Q: What does r2SCAN give for Sc substituting for Ta in Ta2AlC MAX phase (P63/mmc) (1 in 16)?
A: The length of lattice vector a is 3.084 Å, the c-axis length is 13.96 Å, the mean dopant–neighbour distance over the 3 closest atoms is 2.236 Å and the lattice volume change on a per-atom basis is 0.693 %.

Task: estimate the PBEsol result for a substitutional O impurity at the C site (O_C) in Ta3CN2 (P-6m2) (on 1 of 8 sublattice sites).
Answer: density of states N(E) averaged over approximately EF ± 0.4 eV 0.334 states/eV per atom

Q: What does r2SCAN give for a neutral Pd-on-Zn antisite (Pd_Zn) in Ti2PdCu2Zn2 (R-3m) (28 atoms per supercell)?
A: The average outward displacement of the defect's nearest neighbors is 0.001 Å and the maximum atomic displacement in the host lattice is 0.406 Å.

Task: estimate the r2SCAN result for Fe substituting for Ru in Ti2TaRu4Al (P4/mmm) (1 in 16).
Answer: length of lattice vector a 4.335 Å, c-axis length 6.129 Å, mean dopant–neighbour distance over the 8 closest atoms 2.628 Å and lattice volume change on a per-atom basis -0.657 %